Computed values

formula & space group & theory & remark & result \\
\hline
Sc4Zr2ZnGaC2 & I4/mmm & DFT-HSE06 & - & K_0 119 GPa \\
rhombohedral YOsH6 & R-3m & DFT-PBEsol & - & stiffness matrix element C13 69.18 GPa; stiffness matrix element C33 89.62 GPa; stiffness matrix element C44 31.98 GPa; ν_VRH 0.388; isotropic aggregate V_P 3.818 km s⁻¹; transverse sound velocity v_t of the polycrystalline aggregate 1.632 km s⁻¹ \\
K2CaSnGeS4 & Cm & DFT-PBEsol & - & polycrystalline shear modulus in the Voigt-Reuss-Hill approximation 11.74 GPa; Hill-averaged Young's modulus 30.75 GPa; maximum zone-centre vibrational frequency of the computational cell 327.1 cm-1; ν_VRH 0.310; isotropic aggregate V_P 3.673 km s⁻¹; transverse sound velocity v_t of the polycrystalline aggregate 1.927 km s⁻¹ \\
Zr4VWN6 & C2/m & DFT-HSE06 & not the ground state & E_f -1.46 eV per atom \\